crystal, symmetry, system, theory, result
In2SbBi, P-4m2, "Al_In defect, 1 in 16", r2SCAN meta-GGA, lattice constant a 4.684 Å; lattice constant c 6.645 Å; mean distance from the doped site to its 4 nearest neighbours 2.742 Å; change in volume per atom -1.124 %
V5Mo4, I4/mmm, -, r2SCAN meta-GGA, lattice constant a 9.154 Å; lattice constant c 3.053 Å; density 8.289 g/cm³; mean distance to the nearest neighbour 2.635 Å; shortest distance between two atoms 2.627 Å
Hf2TaNbC4, I4/mmm, "Cl_C defect (next to 4 Hf, 1 Nb and 1 Ta), 1 in 16", r2SCAN meta-GGA, lattice constant a 4.595 Å; lattice constant c 9.168 Å; mean distance from the doped site to its 6 nearest neighbours 2.496 Å; change in volume per atom 2.824 %
LiInI4O12, -, "Sn_I defect (site 2 of 2) in a sheet, 1 in 8", r2SCAN meta-GGA, lattice constant a 4.794 Å; lattice constant b 6.328 Å; height between the outermost atoms 7.272 Å; mean distance from the doped site to its 3 nearest neighbours 1.986 Å; change in area per atom -3.828 %